Q: What does ωB97X-D3(BJ) give for gaseous SnH3(NEt2)⁻ (doublet, anion of: (diethylamido)trihydridotin) (remark: the ion is at best metastable)?
A: The net atomic charge of tin in the Hirshfeld scheme is 0.01 e, the minimum q_Hirshfeld among terminal H ligands of the central Sn atom is -0.20 e, the max. Hirshfeld charge per terminal H on central Sn is -0.15 e, the stockholder (Hirshfeld) charge of the diethylamido ligand is -0.50 e, the integrated spin density on the Sn atom (Hirshfeld partitioning) is 0.51 and the minimum Hirshfeld spin population on a terminal H atom bonded to the central Sn is 0.00.